Ga dangling bond with N_3 back-bonding and an added S, near the Si3N4/GaN interface on the polar faces, d = 0.6 Å into GaN, interface 1: Ga-polar GaN(0001)/Si3N4
functional: HSE06
remark: one site in one model; shallow levels aren't counted; a lower structure may be missing; the passivant also bonds to other atoms; its rebonding leaves an atom further out short of a bond
most stable defect charge state with the Fermi energy at the valence-band maximum of GaN: 3 e
lowest-energy charge state with the Fermi level at the GaN CBM: -1 e